Calculated properties

compound & symmetry & functional & C$_{abs}$/V of a small sphere in water (400–700 nm) [μm²/μm³] & C$_{abs}$/V of a small sphere in water (700–1350 nm) [μm²/μm³] \\
\hline
neodymium diselenide & P4/nmm & r²SCAN & 20 & 8.2 \\
TiTa$_{2}$Ru$_{5}$B$_{2}$ & P4/mbm & r²SCAN & 5.7 & 1.6 \\
Hf2PdZn6 & P-3m1 & r²SCAN & 19 & 4.6 \\
YRh5InAs2 & P4/mmm & r²SCAN & 16 & 3.0 \\
ZrNiZn$_{11}$ & C2/m & r²SCAN & 12 & 5.1 \\
Zr3Ni8Cu & R3m & r²SCAN & 14 & 3.2 \\
Sr$_{3}$Rh$_{4}$Si$_{4}$ & I-43m & r²SCAN & 22 & 8.1 \\
CaY$_{3}$Zn$_{4}$ & P4/mmm & r²SCAN & 17 & 8.9 \\
Y$_{4}$Bi$_{3}$Se & Cmmm & r²SCAN+rVV10 & 11 & 5.3 \\
Zr$_{3}$Pd$_{2}$CuAl$_{3}$ & P-62m & r²SCAN & 15 & 3.9 \\
SrAu$_{4}$Ge$_{2}$ & C2/m & r²SCAN & 16 & 4.7 \\
skutterudite nickel triphosphide & - & r²SCAN & 9.3 & 6.1 \\
PdCuSn$_{4}$ & I4/mcm & r²SCAN & 9.7 & 2.5 \\
Ho$_{5}$Ir$_{3}$ & P6$_{3}$/mcm & r²SCAN & 14 & 4.2 \\
Ni$_{2}$PdSi & Cmcm & r²SCAN & 20 & 5.6 \\
YCo$_{2}$P$_{2}$ & P-3m1 & r²SCAN & 23 & 7.1 \\